According to r²SCAN, Ni3Zn in I4/mmm has a B_0 of 192 GPa.